According to r2SCAN, Ge replacing Al paired with Sc replacing Al in aluminum nitride (AlN) (net charge -1 e) has a Bader charge of N (one atom 2.0 Å from the defect's centre) of -2.22 e, a Bader charge of N (one atom 2.3 Å from the defect's centre) of -2.21 e, a Bader charge of N (mean over 2 atoms 2.6 Å from the defect's centre) of -2.29 e, a Bader charge of Al (mean over 2 atoms 2.7 Å from the defect's centre) of 2.41 e, a Bader charge of Al (mean over 2 atoms 2.9 Å from the defect's centre) of 2.41 e and a Bader charge of N (mean over 2 atoms 3.0 Å from the defect's centre) of -2.19 e.

According to r2SCAN+rVV10, Ba/W co-substituted Pca2₁ HfO₂ (Ba on 3.12% of cation sites, W on 3.12% of cation sites) (zero external stress, random alloy modelled by one Hf₃₀BaWO₆₄ SQS) (remark: not checked against measurements) has a lattice constant a of 5.255 Å, a lattice constant b of 5.045 Å and a lattice constant c of 5.071 Å.

According to PBEsol, randomly placed Zn atoms on Al sites in CuAl2 (space group I4/mcm) (11.9 per 100 lattice sites, or 18% of the Al sites) has a shortest distance from Zn to the nearest Zn of 2.67 Å, a shortest distance from Zn to the nearest Cu of 2.52 Å, a shortest distance from Zn to the nearest Al of 2.64 Å, a shortest distance from Cu to the nearest Cu of 2.35 Å, a shortest distance from Cu to the nearest Al of 2.51 Å and a shortest distance from Al to the nearest Al of 2.69 Å.

According to HSE06 + one-dimensional multiphonon theory, interstitial B in C (space group Fd-3m) (net spin 0 μB at charge -1 and 1 μB at charge -2, in a metastable form at charge -1) (remark: the same atoms are lower as another defect; such values missed their lab check badly, and real capture can be far faster) has a direct multiphonon capture cross-section at 300 K (electron capture at charge -1) of 1.9e-18 cm², a direct multiphonon capture cross-section at 150 K (electron capture at charge -1) of 2.3e-19 cm², a direct multiphonon capture cross-section at 450 K (electron capture at charge -1) of 4.8e-18 cm², a direct multiphonon capture coefficient at 300 K (electron capture at charge -1) of 3.2e-11 cm³/s and an activation energy of the capture cross-section near 300 K (electron capture at charge -1) of 0.07 eV.

At the optB88-vdW//rev-vdW-DF2 level, SiHF* → SiF* + H* on the Si-terminated Mo₅Si₃(110) surface (remark: the same calculation in rev-vdW-DF2 missed its lab check; the barrier may be too low, as DFT didn't follow the whole path) shows an activation barrier from the adsorbed reactant of 0.65 eV.

According to HISS, V_C near the nitrided SiO₂/4H-SiC interface on the polar faces (1.3 Å into the 4H-SiC from interface 1, the Si face, (0001), of 4H-SiC against nitrided SiO2, at a site bonded to 4 Si) (remark: one site in one model; shallow levels aren't counted; the defect moves or rebonds away from this site) has a stable charge with the Fermi level at the VBM of 4H-SiC of 2 e and a stable charge with the Fermi level at the CBM of 4H-SiC of -2 e.

At the HSE06 level, C replacing O paired with Cu in an interstitial position in low quartz (SiO₂) (spin-polarized, total moment 1 μB at charge state -2 and 0 μB at charge state -3, not the lowest-energy structure but a metastable one at charge state -3) (remark: one charge is never the lowest (negative U); an unsure charge correction; such energies were too low in their lab check) shows a vertical photoionization energy (electron release from charge -3) of 2.28 eV and a vertical emission energy if radiative (hole capture at charge -3) of 5.55 eV.

According to HISS, Ca replacing Hf paired with an O monovacancy in m-HfO₂ (3-coordinate O site, mean O–Hf bond length 2.08 Å, spin-only moments 1 μB (charge -1) and 0 μB (charge -2), charge -2 in a higher-lying local minimum) (remark: this method missed its lab check) has a transition level above valence band (-1/-2) of 5.65 eV and a transition level below conduction band (-1/-2) of 0.92 eV.

According to rev-vdW-DF2, the dissociation of adsorbed Si₃H₈ into adsorbed SiH₃SiHSiH₃ and H on the Br-covered, Si-terminated TaSi₂(101̄2) surface (7.9 Br nm⁻²) (A = 1.53 nm²) (remark: not checked against measurements; the surface itself rearranges; an adsorbed state may be short-lived; it may split as it lands; the layer has a lower arrangement that the search missed; may include a further rebuilding of the surface) has a reaction energy (each species adsorbed separately) of 0.56 eV.

At the r2SCAN level, Si_i at the C-terminated core of the Lomer dislocation in SiC (space group F4̄3m) (Burgers vector 1/2⟨110⟩, line along ⟨110⟩, glide plane (001), core structure: 5/7 ring, one defect per 12.3 Å of line) (remark: an electronic state is unsure; the crystal between the cell's cores is strongly sheared) shows a distance of its best site from the core's centre (charge 0) of 0.8 Å and an excess Voronoi volume of its best site in the clean core (charge 0) of 5.5 %.

According to r2SCAN, Ru diffusion along the Σ9 (221)[1-10] symmetric tilt grain boundary in fcc Ir (remark: this method missed its lab check) has a migration barrier of the pair of substitutional Ru and a vacancy on Ir sites (along [1-10]) of 1.62 eV and a migration barrier of the pair of substitutional Ru and a vacancy on Ir sites (along [11-4]) of 1.77 eV.

According to r2SCAN ΔSCF on HSE06 geometries, an added F atom (bonded to 2 Ga at 1.94 to 2.04 Å with an angle of 123°; 1.8 Å into the GaN from the interface at the Ga face (0001) of GaN) at an N vacancy with added 2 F (charge +1; 1.1 Å into the GaN from the interface at the Ga face (0001) of GaN) in a stack of GaN(0001) with an overlayer of Al₂O₃ (remark: atoms' shifts narrowly missed their lab check; one small model of the interface; the glass has partly ordered; includes a wider rearrangement of the stack) has a core-level F 1s binding energy (from the valence band maximum of GaN, calibrated to one measured line) of 684.65 eV.

According to a mean-field microkinetic model on rev-vdW-DF2 (worse than guessing on published processes), thermal ALD of TiSi2 on Si-terminated C49-TiSi2(021) (axes a < c < b) from Ti(N(CH3)2)3Cp, then Si2Cl6, then H2 (doses: 10 Pa for 2 s then 100 Pa for 10 s then 100 Pa for 10 s, with 5 s purges) (remark: this model missed its lab check; the model has no sink for the precursor's carbon, so any that stays limits growth; no growth of TiSi2, with solid TiN favoured; that may be false, as this functional puts deposition too far uphill) has a net Si growth per cycle (100 °C) of 0.00 atoms/nm², a net Ti growth per cycle (100 °C) of 0.00 atoms/nm², a net Si growth per cycle (200 °C) of 0.00 atoms/nm², a net Ti growth per cycle (200 °C) of 0.00 atoms/nm², a net Si growth per cycle (300 °C) of 0.00 atoms/nm² and a net Ti growth per cycle (300 °C) of 0.00 atoms/nm².

At the r2SCAN+rVV10 with HSE06 band edges level, Co replacing Sb in BiSbTe₃ (space group P2/m) (chemically ordered alloy) (remark: an unsure finite-size correction; spin-orbit coupling matters here, and is left out; less sure for a partly filled d or f shell; this method missed its lab check) shows a transition level above valence band (0/-1) of 0.03 eV and a transition level below conduction band (0/-1) of 0.57 eV.

According to PBEsol on HSE06 geometries, an O vacancy with added 2 F (charge 0; 2.4 Å into the amorphous InGa3Zn2O8 from the interface; nearest its centre are F at 1.0 Å, F at 1.4 Å and Ga at 1.6 Å) in a stack of HfO₂ on InGa₃Zn₂O₈ (both amorphous) (remark: atoms' shifts narrowly missed their lab check; one small model of the interface) has an initial-state Ga 2p binding-energy shift caused by the defect (one atom 1.6 Å from the defect's centre) of 0.18 eV, an initial-state Ga 2p binding-energy shift caused by the defect (one atom 2.3 Å from the defect's centre) of 0.31 eV, an initial-state O 1s binding-energy shift caused by the defect (one atom 2.5 Å from the defect's centre) of 0.26 eV, an initial-state O 1s binding-energy shift caused by the defect (one atom 2.7 Å from the defect's centre) of -0.08 eV, an initial-state In 3d binding-energy shift caused by the defect (one atom 2.7 Å from the defect's centre) of 0.14 eV and an initial-state O 1s binding-energy shift caused by the defect (one atom 2.9 Å from the defect's centre, the 3rd highest in value of 3 sorts there) of -0.12 eV.

At the PBEsol on rescaled r2SCAN geometries level, He bound to the Ti vacancy in titanium silicide (TiSi) (space group Pnma) (He neighbors: 7 Si + 6 Ti, incl. vacancy formation energy, μ(He) from He(g), μ(Ti) from elemental Ti) (remark: not checked against measurements) shows a solution energy (without zero-point energy) of 4.42 eV and a solution energy (with zero-point energy from r2SCAN) of 4.51 eV.